Simulation summary

Task: estimate the PET-MAD-S 1.6 (machine-learned potential) result for Mg3Zn3S2Te2Se2 (space group Cm).
Answer: heat of formation -1.05 eV atom⁻¹

Q: What does MACE-MPA-0 (machine-learned potential) give for WPd4 (space group I4/mmm)?
A: The heat of formation is -0.09 eV atom⁻¹.

Q: What does r2SCAN meta-GGA give for NbRuP (space group F-43m)?
A: The heat of formation is -0.70 eV atom⁻¹.

Q: What does TPSS give for TiRuAuPt (space group Pmmm)?
A: The heat of formation is -0.45 eV atom⁻¹.

Q: What does PET-OMAD-S (machine-learned potential) give for ZnCuSn2P3Sb (space group P1)?
A: The heat of formation is -0.04 eV atom⁻¹.

Task: estimate the r2SCAN meta-GGA result for TiTa2W3 (space group P4/mmm).
Answer: heat of formation -0.01 eV atom⁻¹

Q: What does rev-vdW-DF2 give for La4CuZn (space group P4/mmm) (remark: doubtful: it includes the strain energy of another functional's geometry)?
A: The heat of formation is -0.15 eV atom⁻¹.

Q: What does r2SCAN meta-GGA give for Cs4ZnAs2 (space group R-3m)?
A: The heat of formation is -0.60 eV atom⁻¹.

Task: estimate the HSE06 hybrid DFT result for Ba4AsCl5 (space group Immm).
Answer: heat of formation -2.41 eV atom⁻¹

Q: What does revTPSS give for Ge5S2Se2Te (space group R3m) (remark: doubtful: it includes the strain energy of another functional's geometry)?
A: The heat of formation is -0.20 eV atom⁻¹.

Q: What does r2SCAN meta-GGA give for BaBi2O4 (space group Cmcm)?
A: The heat of formation is -1.69 eV atom⁻¹.

Task: estimate the BEEF-vdW result for W2Sn2Te5Se3 (space group Pm) (remark: doubtful: it includes the strain energy of another functional's geometry).
Answer: heat of formation -0.05 eV atom⁻¹

Q: What does DFT (PBEsol) give for CdNbAu2 (space group P4/mmm)?
A: The heat of formation is -0.19 eV atom⁻¹.

Q: What does DFT (PBEsol) give for BaPtSi3 (space group I4mm)?
A: The heat of formation is -0.71 eV atom⁻¹.

Task: estimate the HSE06 hybrid DFT result for Ti2CoN (space group Cmcm).
Answer: heat of formation -0.86 eV atom⁻¹

Task: estimate the MS-B86bl result for Ti2TaBi (space group P4/mmm).
Answer: heat of formation -0.13 eV atom⁻¹

Q: What does DFT (PBEsol) give for K2NbRuO6 (space group Fm-3m)?
A: The heat of formation is -1.98 eV atom⁻¹.

Task: estimate the r2SCAN meta-GGA result for ZrIr2Zn (space group P4/mmm).
Answer: heat of formation -0.73 eV atom⁻¹

Q: What does PET-OMat-S (machine-learned potential) give for CoCrN2 (space group P6_3mc)?
A: The heat of formation is -0.20 eV atom⁻¹.

Q: What does MACE-MPA-0 (machine-learned potential) give for Ti2PtAg (space group P4/mmm)?
A: The heat of formation is -0.39 eV atom⁻¹.

Task: estimate the optB88-vdW result for Ga3AsSb2 (space group P-4m2) (remark: doubtful: it includes the strain energy of another functional's geometry).
Answer: heat of formation -0.18 eV atom⁻¹

Task: estimate the DFT (PBEsol) result for Mg4Mn3RuAl4 (space group Immm).
Answer: heat of formation 0.07 eV atom⁻¹

Q: What does HSE06 hybrid DFT give for CuCoP (space group P4/nmm)?
A: The heat of formation is -0.19 eV atom⁻¹.

Task: estimate the HSE06 hybrid DFT result for Si7Ge (space group P-43m) (remark: doubtful: it includes the strain energy of another functional's geometry).
Answer: heat of formation 0.00 eV atom⁻¹

Task: estimate the RPA@r2SCAN result for half-Heusler LiCdSb.
Answer: heat of formation -0.46 eV atom⁻¹

Task: estimate the HSE06 hybrid DFT result for Mg2Hg3Zn3S8 (space group P3m1).
Answer: heat of formation -0.83 eV atom⁻¹

Q: What does PET-OMat-S (machine-learned potential) give for Na2Rh (space group Fm-3m)?
A: The heat of formation is 0.75 eV atom⁻¹.

Q: What does r2SCAN meta-GGA give for Mn2FeZn (space group P4/mmm) (remark: doubtful: it relaxed to a cell whose proportions differ from the given one's by over 8%)?
A: The heat of formation is 0.01 eV atom⁻¹.

Task: estimate the DFT-LDA result for Ge3Te4 (space group R-3m).
Answer: heat of formation -0.05 eV atom⁻¹

Task: estimate the HSE06 hybrid DFT result for CdGeAsP (space group I212121).
Answer: heat of formation -0.16 eV atom⁻¹

Q: What does r2SCAN meta-GGA give for Zr3TiO (space group Pm-3m)?
A: The heat of formation is -1.17 eV atom⁻¹.

Q: What does HSE06 hybrid DFT give for Ti3NiPd2Ge3 (space group Amm2)?
A: The heat of formation is -0.76 eV atom⁻¹.